Simulation summary

The reaction FC6H4NH2 → C6H5FN* + H* (by N-H scission, opening one of the surface's Si-O bonds) on methylated a-SiO$_{2}$ (SiOCH model) with 2.8 Si-CH$_{3}$ and 1.4 OH per nm² (1.45 nm² cell, gas at 10 Pa) was studied in transition-state theory on HSE06-D3(BJ)//r2SCAN+rVV10 (remark: r2SCAN+rVV10 missed its lab check on sticking probabilities; one patch of a glass that a learned potential made; the product can fall back, so it assumes a further step that takes 1 s; the slab may have a lower form), where its base-10 logarithm of the per-site net rate in s⁻¹ at 150 °C, assuming no competing reactions equals -7.1, its base-10 logarithm of the per-site net rate in s⁻¹ at 250 °C, assuming no competing reactions equals -8.4, its base-10 logarithm of the per-site net rate in s⁻¹ at 350 °C, assuming no competing reactions equals -9.2 and its base-10 logarithm of the per-site net rate in s⁻¹ at 450 °C, assuming no competing reactions equals -9.9.
The reaction [C2H3O2]* + HfCl4 → Cl* + [C2H3O2]HfCl3* at a full inhibitor layer of acetic acid (bound by AcOH → C2H3O2* + ½ H2; 7.6 per nm²) on bare ruthenium(0001) (1.57 nm² cell, gas at 10 Pa) was studied in transition-state theory on optB88-vdW//r2SCAN+rVV10 (remark: not checked against measurements; a chelated product may be lower; a product has no bond to the surface, and might desorb; with estimated vibrations), where its base-10 logarithm of the per-site net rate in s⁻¹ at 150 °C, assuming no competing reactions equals -14.5, its base-10 logarithm of the per-site net rate in s⁻¹ at 250 °C, assuming no competing reactions equals -11.9 and its base-10 logarithm of the per-site net rate in s⁻¹ at 350 °C, assuming no competing reactions equals -10.1.
Within transition-state theory on optB88-vdW//r2SCAN+rVV10, the reaction N-[C3H7Cl2Si]* + MoCl5 → N-MoCl4* + [C3H7Cl2Si]Cl at a full inhibitor layer of trichloro(propyl)silane (bound by Si(nPr)Cl3 + H* → SiC3H7Cl2* + HCl; 2.6 per nm²) on amorphous Si$_{3}$N$_{4}$ surface with 4.3 NH$_{2}$ nm⁻² and 4.3 NH nm⁻² (1.16 nm² cell, gas at 10 Pa) (remark: not checked against measurements; from a constrained structure, not a true saddle; its edge-sharing tetrahedra may be unusually reactive; one patch of a glass that a learned potential made; the final products' energy is unknown; the slab has a lower form; with estimated vibrations) is found to have a base-10 logarithm of the per-site net rate in s⁻¹ at 250 °C, assuming no competing reactions of -30.8, a base-10 logarithm of the per-site net rate in s⁻¹ at 400 °C, assuming no competing reactions of -24.4 and a base-10 logarithm of the per-site net rate in s⁻¹ at 550 °C, assuming no competing reactions of -20.3.
Within transition-state theory on rev-vdW-DF2//r2SCAN+rVV10, the reaction [S]* + AlMe2(OiPr) → Me* + [S]AlMe(OiPr)* (AlMe2(OiPr) = isopropoxodimethylaluminium) at a full inhibitor layer of butanethiol (bound by BuSH → C4H9* + S* + ½ H2; 2.7 per nm²) on bare W(110) (1.48 nm² cell, gas at 10 Pa) (remark: not checked against measurements; an unconfirmed saddle; the product can fall back, so it assumes a further step that takes 1 s; the separated products may be too high; with estimated vibrations) is found to have a base-10 logarithm of the per-site net rate in s⁻¹ at 150 °C, assuming no competing reactions of -18.5, a base-10 logarithm of the per-site net rate in s⁻¹ at 250 °C, assuming no competing reactions of -18.0 and a base-10 logarithm of the per-site net rate in s⁻¹ at 350 °C, assuming no competing reactions of -17.6.
The reaction O-H* + HfCp(NMe2)3 → O-Hf(C5H5)(NMe2)2* + HNMe2 (HfCp(NMe2)3 = (cyclopentadienyl)tris(dimethylamido)hafnium) at a full inhibitor layer of methanethiol (bound by MeSH + OH* → CH3S* + H2O; 3.3 per nm²) on a-HfO$_{2}$ (6.7 OH/nm²) (1.19 nm² cell, gas at 10 Pa) was studied in transition-state theory on r2SCAN+rVV10 (remark: not checked against measurements; a spectator ligand has slipped on or left its metal; one patch of a glass that a learned potential made; the top may be a constrained point on the way into the layer; with estimated vibrations), where its base-10 logarithm of the per-site net rate in s⁻¹ at 150 °C, assuming no competing reactions equals -16.8, its base-10 logarithm of the per-site net rate in s⁻¹ at 250 °C, assuming no competing reactions equals -14.9 and its base-10 logarithm of the per-site net rate in s⁻¹ at 350 °C, assuming no competing reactions equals -13.7.